DFT results

crystal & space group & theory & Δn & refractive index \\
\hline
CsLaZnTe3 & Cmcm & r²SCAN, of the electrons alone, at long wavelengths & 0.381 & 2.415 \\
Tl2BiBr5 & Pnma & r²SCAN, of the electrons alone & 0.156 & 2.339 \\
Ni2Se3Tl & #166 & r²SCAN, of the electrons alone, at long wavelengths & 0.810 & 4.670 \\
niobium(IV) chloride (NbCl4) & #12 & r²SCAN, of the electrons alone & 0.526 & 2.075 \\
IrNaS2 & #194 & r²SCAN, of the electrons alone, at long wavelengths & 0.919 & 2.912 \\
Ca3NP & #167 & r²SCAN, of the electrons alone, at long wavelengths & 0.013 & 2.612 \\
BaBr6LaTl & #174 & r²SCAN, of the electrons alone & 0.028 & 2.062 \\
rhombohedral BiAlO3 & R3c & HSE06, of the electrons alone, at long wavelengths & 0.050 & 2.258 \\
B2BaBeO5 & #5 & r²SCAN, of the electrons alone & 0.101 & 1.684 \\
Cs2ZnBr4 & Pnma & r²SCAN, of the electrons alone, at long wavelengths & 0.014 & 1.703 \\
cesium orthoarsenate (Cs3AsO4) & #62 & r²SCAN, of the electrons alone, at long wavelengths & 0.003 & 1.678 \\
Br3I2Li5 & #12 & r²SCAN, of the electrons alone & 0.012 & 1.868 \\
Cs2SiSb2 & Ibam & r²SCAN, of the electrons alone, at long wavelengths & 0.692 & 2.519 \\
K2AgAuTe2 & P2/m & r²SCAN, of the electrons alone, at long wavelengths & 0.962 & 2.459 \\
barium trisulfide (BaS3) & #113 & r²SCAN, of the electrons alone, at long wavelengths & 0.151 & 2.369 \\
BiKO2 & #15 & HSE06, of the electrons alone, at long wavelengths & 0.294 & 1.899 \\